First-principles data

According to HSE06 + SOC, Sn4TeSe2S (space group P2/m) has an undoped Seebeck coefficient along the best-conducting direction at 300 K of -46 uV/K, an undoped Seebeck coefficient along the best-conducting direction at 600 K of -28 uV/K, an undoped Seebeck coefficient along the best-conducting direction at 900 K of 9 uV/K, an intrinsic thermopower along the second most conductive direction at 300 K of -46 uV/K, an intrinsic thermopower along the second most conductive direction at 600 K of -25 uV/K and an intrinsic thermopower along the second most conductive direction at 900 K of 7 uV/K.
At the r²SCAN+rVV10 level, dialuminum triselenide (space group P3m1) (at 600 K) shows an ω at 50% κ_ph accumulation of 71 1/cm and an ω at 90% κ_ph accumulation of 123 1/cm.
At the r2SCAN level, La2MnZnAs2O2 (space group P-4m2) (at 600 K) shows a median group speed of heat-carrying modes in the direction of best heat conduction of 1.8 km s⁻¹ and a median lifetime of the phonons responsible for heat conduction along the easiest heat-flow direction of 5.7 ps.
According to r2SCAN, ZnGeAsP (space group Cc) (remark: signs depend on the cell's orientation) has an e31 of 0.14 C m⁻², an e32 of -0.14 C m⁻², an e33 of 0.00 C m⁻² and an e35 of -0.01 C m⁻².
According to r²SCAN + SOC, electrons in Au2SnS3 (space group Cmc21) has a peak thermoelectric power factor per relaxation time at 300 K of 12 ×10¹⁰ W/(m K² s), a peak thermoelectric power factor per relaxation time at 600 K of 27 ×10¹⁰ W/(m K² s) and a peak thermoelectric power factor per relaxation time at 900 K of 34 ×10¹⁰ W/(m K² s).
According to r²SCAN+rVV10, Sr2Bi2O2Te3 (space group C2/m) has a √⟨u_a²⟩ of Sr at 298 K of 0.112 Å, an RMS atomic displacement (Sr, b axis, 298 K) of 0.106 Å, a root-mean-square displacement of strontium along the c axis at 298 K of 0.109 Å, a √⟨u_a²⟩ of Bi at 298 K of 0.113 Å, an RMS atomic displacement (Bi, b axis, 298 K) of 0.103 Å and a root-mean-square displacement of bismuth along the c axis at 298 K of 0.098 Å.
At the r²SCAN+U+rVV10 level, V(BF4)2 (space group C2/m) shows an average V vibrational frequency ω_av of 236 1/cm, an average B vibrational frequency ω_av of 898 1/cm and an average F vibrational frequency ω_av of 374 1/cm.
According to r2SCAN, In3Se4 (space group R-3m) has a T_c using a Morel–Anderson pseudopotential μ* of 0.10 of 2.6 K and a T_c using a Morel–Anderson pseudopotential μ* of 0.16 of 1.4 K.